[HISS] N on O's site with added H near the interface of amorphous Al2O3 on amorphous InGaZnO4, 6.6 Å into the amorphous InGaZnO4 from interface 2 (remark: one site in one model; includes a wider rearrangement of the stack; an unsure charge correction; the passivant doesn't stay bonded at the defect; not checked against measurements): binding energy with respect to atomic H (positive = exothermic binding), q = +5 → +5 = 1.92 eV, binding energy with respect to atomic H (positive = exothermic binding), q = +4 → +4 = 3.15 eV, binding energy with respect to atomic H (positive = exothermic binding), q = +3 → +3 = 3.46 eV
[RPBE on rescaled PBEsol geometries] Co (cobalt) (space group Fm-3m), freestanding 4 nm (111) film, 20 atomic layers, 300 K, current along [1-21] (remark: not checked against measurements; a lower magnetic state may have been missed): ballistic electrical conductance per unit width with a rigid -0.2 eV shift of the Fermi level = 59.5 G₀/nm, ballistic electrical conductance per unit width with a rigid -0.1 eV shift of the Fermi level = 62.3 G₀/nm, ballistic electrical conductance per unit width with a rigid +0.1 eV shift of the Fermi level = 67.5 G₀/nm, ballistic electrical conductance per unit width with a rigid +0.2 eV shift of the Fermi level = 71.2 G₀/nm
[RPBE//r²SCAN+rVV10] clean GaN(10-10), strained by −1.5% in its plane, reaction Ga(CH3)3(g) → Ga(CH3)2* + CH3* (dissociative adsorption; Ga(CH3)2 goes to the N atom and CH3 to the Ga atom) at two bonded surface atoms (bare Ga and bare N), 1.28 nm² cell (remark: not checked against measurements): adsorption energy prior to reaction, negative for binding = -0.21 eV, ΔE_rxn from the separated reactants to the product = -1.21 eV
[HSE06 on r²SCAN geometries] amorphous In-Ga oxide (In:Ga = 2:1), In atom (bonded to 6 O; 3.71 Å from the defect) at an O vacancy holding one H (charge -1; as H on metal; the missing O was bonded to 2 In and 2 Ga; nearest metals In at 1.6 Å, In at 2.0 Å, Ga at 2.2 Å, Ga at 3.0 Å and Ga at 3.3 Å) (remark: such values missed their lab check, which had only other elements; a learned potential made the glass; it may ionize in a larger cell; metals trap two of the electrons, and in HSE06 such forms are almost never as stable as charge +1; includes a lasting rearrangement of the glass): C_Q(¹¹⁵In) = 135 MHz
[r²SCAN+rVV10 with HSE06 band edges] Al4Sb3As (space group P-43m), Ta-on-Al substitution (Ta_Al), an ordered alloy, with the pure elements as reservoirs (remark: not checked against measurements): formation energy ΔEf with the Fermi level at the center of the bandgap = 2.84 eV, preferred defect charge q with the electron chemical potential at mid-gap = 0.00 e
[HISS] Cl interstitial in 3:2:1 (In:Ga:Zn) amorphous In-Ga-Zn oxide, mean over sites (remark: a learned potential made the glass; not checked against measurements; a lower hop is often missed; one hop doesn't show how mobile it is): minimum hopping barrier Eb of Cl in charge state -1 = 1.41 eV
[optB86b-vdW on r²SCAN geometries] RuAl (ruthenium aluminide) (space group Pm-3m), vanadium diffusion via vacancies, on Al's site, paired with a vacancy of Al, rich limits set by the pure elements or spontaneous vacancies, ignoring other compounds (remark: the same calculation in r2SCAN missed its lab check; a lower, disordered structure isn't counted; a lower path may be missing; the vacancy wasn't relaxed in its final electronic state; diffusion in real samples may be far faster): activation energy of diffusion with equilibrium vacancies, Ru-rich = 5.90 eV, activation energy of diffusion with equilibrium vacancies, Al-rich = 7.15 eV
[RPBE on r²SCAN geometries] Ta (space group P42/mnm), Ag migration by the interstitial mechanism (remark: the same calculation in r2SCAN missed its lab check; a lower path may be missing): height of the highest saddle point above the substitutional configuration of the diffusing atom = 4.58 eV
[TASK on r²SCAN geometries] Zn2SnO4 (P4122) with 6.25% of the Zn sites occupied by Ge (1.5×10²¹ cm⁻³), periodic array of neutral dopants, site beside 4 O, at the undoped r2SCAN lattice, site symmetry 2, no spin-orbit coupling (remark: not checked against measurements; another form is close in energy, and other methods may prefer it): CB velocity ratio (doped/undoped, corrected for zone folding, at the EF expected for 1 e⁻ per dopant) = 0.90, spectral weight retained by the unfolded CB at the energy that one electron per dopant would fill it to = 80 %, fraction of conduction-band weight on germanium at the level one electron per dopant would fill to = 3.2 %, host CB weight on the substitution site before doping (at EF for one electron per dopant) = 1.8 %
[rev-vdW-DF2] bilayer of GaSe-type Ga2SSe (Se-Ga-Ga-S from the bottom) on GaSe sliding from AbbA BaaB to AbbA CbbC stacking, sites lettered from the bottom, anions in capitals, strained to a common lattice (remark: not checked against measurements): lattice constant a = 3.736 Å, change in the electrostatic potential step (top vacuum minus bottom vacuum) = 1.2 mV, 2D switchable OOP polarization (half the absolute change in dipole moment per area) = 0.006 pC/m
[HSE06//r²SCAN+rVV10] initially bare hexagonal La2O3(0001), after adsorbing 5.8 HCl per nm², removal of one surface atom as H2O(g), 1.20 nm² cell (remark: not checked against measurements; a rebuilt layer, which a real surface needn't reach; an upper bound): ΔE_removal at the most favorable site found, with any ligands drawn from the surface = 1.10 eV
[HISS + one-dimensional multiphonon theory with HSE06 coupling] tetragonal rutile tin dioxide, Tc-on-Sn substitution (Tc_Sn), net spin 2 μB at charge +1 and 3 μB at charge 0 (remark: from an extrapolated curve; depends on where the coupling is taken; such values missed their lab check badly, and real capture can be far faster): direct non-radiative multiphonon capture cross-section for holes at room temperature, defect initially in charge state 0 = 7.1e-20 cm²